Computed values

| Crystal | Symmetry | Case | Method | Remark | Result |
|---|---|---|---|---|---|
| Al4CdMgO8 | F-43m | neutral Li in an interstitial position (Li_i), 28-atom cell, from the pure elements | r²SCAN+D4 | doubtful: it includes the strain energy of another functional's geometry | E_form 2.87 eV |
| Cd2PbSe2Sn5Te6 | Fmmm | - | GGA-PBEsol | - | density of states N(E) averaged over approximately E_F ± 0.4 eV 0.172 states/eV per atom; energy of mixing ΔE_mix (reference states: Pb3CdSeTe3 and Sn3CdSeTe3, both in space group Pmmm) -1.774 meV per atom |